MACE-MPA-0 (machine-learned potential) predicts that LiRu2B2 in P4/mbm has a GH of 151.6 GPa, a Young's modulus (Voigt–Reuss–Hill average) of 387.1 GPa, an elastic modulus C11 of 449.0 GPa, an elastic modulus C12 of 189.0 GPa, an elastic modulus C13 of 194.4 GPa and an elastic modulus C33 of 560.0 GPa. MACE-MPA-0 (machine-learned potential) gives orthorhombic CaAuAg in Imma a GH of 18.91 GPa, a Young's modulus (Voigt–Reuss–Hill average) of 50.86 GPa, a ν_VRH of 0.345, a vL (polycrystal) of 3.048 km s⁻¹, an aggregate shear-wave velocity VS of 1.484 km s⁻¹ and a θD from elastic constants of 176.5 K. PBEsol predicts that tetragonal NaMg2AlSe4 in I-42m has a GH of 11.37 GPa, a Young's modulus (Voigt–Reuss–Hill average) of 31.07 GPa, an elastic modulus C11 of 66.22 GPa, an elastic modulus C12 of 35.15 GPa and an elastic modulus C13 of 37.33 GPa. LDA gives rhombohedral NiMoF6 in R-3 (remark: doubtful: it relaxed to a cell whose proportions differ from the given one's by over 8%) a GH of 35.32 GPa, a Young's modulus (Voigt–Reuss–Hill average) of 92.38 GPa, an elastic modulus C11 of 116.8 GPa, an elastic modulus C12 of 45.45 GPa, an elastic modulus C13 of 68.00 GPa and an elastic modulus C33 of 134.3 GPa. PBEsol predicts that hexagonal CsAcTe2 in P6_3/mmc has a GH of 13.19 GPa, a Young's modulus (Voigt–Reuss–Hill average) of 33.61 GPa, an elastic modulus C11 of 41.06 GPa, an elastic modulus C12 of 17.25 GPa and an elastic modulus C13 of 16.77 GPa. PET-OMat-S (machine-learned potential) gives cubic WFeCoSi in F-43m a GH of 63.01 GPa, a Young's modulus (Voigt–Reuss–Hill average) of 174.2 GPa, an elastic modulus C11 of 290.2 GPa, an elastic modulus C12 of 224.8 GPa, an elastic modulus C44 of 97.58 GPa and a ν_VRH of 0.382. PET-OMat-S (machine-learned potential) predicts that cubic MnGe4 in Im-3m has a GH of 39.82 GPa, a Young's modulus (Voigt–Reuss–Hill average) of 92.90 GPa, an elastic modulus C11 of 101.0 GPa, an elastic modulus C12 of 19.14 GPa, an elastic modulus C44 of 39.08 GPa and a highest zone-center phonon frequency of the computed cell of 291.1 cm-1. PBEsol predicts that monoclinic Sr2ZnO2I2 in C2/m has a GH of 16.97 GPa, a Young's modulus (Voigt–Reuss–Hill average) of 43.99 GPa, a ν_VRH of 0.296, a vL (polycrystal) of 3.352 km s⁻¹ and an aggregate shear-wave velocity VS of 1.804 km s⁻¹. PET-OMAD-S (machine-learned potential) predicts that monoclinic ZrSnTaSe4Te2 in Cm has a GH of 15.43 GPa, a Young's modulus (Voigt–Reuss–Hill average) of 37.79 GPa, a highest zone-center phonon frequency of the computed cell of 236.5 cm-1, a ν_VRH of 0.225, a vL (polycrystal) of 2.549 km s⁻¹ and an aggregate shear-wave velocity VS of 1.518 km s⁻¹. PET-OMAD-S (machine-learned potential) predicts that cubic ScNbV4 in F-43m (remark: doubtful: the cell is unstable against strain in DFT) has a GH of 4.48 GPa, a Young's modulus (Voigt–Reuss–Hill average) of 13.29 GPa, an elastic modulus C11 of 137.7 GPa, an elastic modulus C12 of 130.8 GPa, an elastic modulus C44 of 5.32 GPa and a ν_VRH of 0.483. PET-OMat-S (machine-learned potential) gives monoclinic NiCu2Ag in P2/m a GH of 48.52 GPa, a Young's modulus (Voigt–Reuss–Hill average) of 130.2 GPa, a highest zone-center phonon frequency of the computed cell of 258.4 cm-1, a formation energy referenced to the R-3m phases of NiCu3 and NiAg3 of 84.96 meV atom⁻¹, a ν_VRH of 0.342 and a vL (polycrystal) of 4.648 km s⁻¹. MACE-MPA-0 (machine-learned potential) gives monoclinic Pd2Cu3 in C2/m a GH of 46.17 GPa, a Young's modulus (Voigt–Reuss–Hill average) of 125.1 GPa, a ν_VRH of 0.354, a vL (polycrystal) of 4.539 km s⁻¹, an aggregate shear-wave velocity VS of 2.155 km s⁻¹ and a θD from elastic constants of 303.3 K. r²SCAN predicts that rhombohedral MgAl2HfO6 in R3 has a GH of 109.8 GPa, a Young's modulus (Voigt–Reuss–Hill average) of 277.4 GPa, an elastic modulus C11 of 392.4 GPa, an elastic modulus C12 of 168.5 GPa and an elastic modulus C13 of 96.38 GPa. LDA predicts that cubic CaSn3Se4 in Pm-3m has a GH of 30.32 GPa, a Young's modulus (Voigt–Reuss–Hill average) of 78.07 GPa, a highest zone-center phonon frequency of the computed cell of 182.8 cm-1, a ν_VRH of 0.287, a vL (polycrystal) of 4.186 km s⁻¹ and an aggregate shear-wave velocity VS of 2.287 km s⁻¹. PET-OMat-S (machine-learned potential) gives orthorhombic AgNiIn2Bi2 in F222 a GH of 11.48 GPa, a Young's modulus (Voigt–Reuss–Hill average) of 32.43 GPa, a ν_VRH of 0.412, a vL (polycrystal) of 2.816 km s⁻¹, an aggregate shear-wave velocity VS of 1.089 km s⁻¹ and a θD from elastic constants of 128.8 K. PET-MAD-S 1.6 (machine-learned potential) gives K5NCl2 in R-3m a GH of 7.18 GPa, a Young's modulus (Voigt–Reuss–Hill average) of 18.70 GPa, an elastic modulus C11 of 25.78 GPa, an elastic modulus C12 of 12.48 GPa, an elastic modulus C13 of 12.32 GPa and an elastic modulus C33 of 18.44 GPa.